Calculations on CaHfIr2 [P4/mmm] with r²SCAN yield an absorption cross section per unit volume of a small sphere in water from 400 to 700 nm of 23 μm²/μm³ and an absorption cross section per unit volume of a small sphere in water from 700 to 1350 nm of 4.8 μm²/μm³.